Calculated properties

Task: estimate the r²SCAN molecular dynamics result for the recoil ejection of Ge(SH) from the surface of Ge(100)-(2×1), with one SH and one H on each dimer, and every SH on the same side of the row (kick along the outward normal to the group Ge(SH) as a whole, which has 3 Ge-Ge bonds to the surface and whose Ge lies 2.38 Å below the highest atom, 1.28 nm² cell at 0 K, one trajectory after a recoil of 6.926 eV).
Answer: force on Ge(SH) at 173.52 fs (positive back toward the surface) 0.56 eV/Å and force on Ge(SH) at 219.72 fs (positive back toward the surface) 0.29 eV/Å